Computed values

compound & space group & method & remark & result \\
\hline
PbLa₂TiO₆ & No. 14 & PBEsol+U & - & hole mass (harmonic mean over directions) 0.932 m_e \\
In₃AlAs₃Sb & No. 25 & HSE06 & doubtful & hole mass (harmonic mean over directions) 0.323 m_e \\
LuHTeSe & No. 6 & rVV10 & - & hole mass (harmonic mean over directions) 0.306 m_e; shear modulus (Hill average) 15.27 GPa; Young's modulus (Hill average) 38.11 GPa; Poisson's ratio (Hill average) 0.247 \\
MgThI4Br2 & C2/m & HSE06+D3(BJ) & - & hole mass (harmonic mean over directions) 1.400 m_e; shear modulus (Hill average) 7.76 GPa; Young's modulus (Hill average) 19.55 GPa; highest zone-centre vibration of the computed cell 281.4 cm⁻¹; energy of mixing from MgThI6 and MgThBr6 in the P-31m structure 3.208 meV/atom; Poisson's ratio (Hill average) 0.261 \\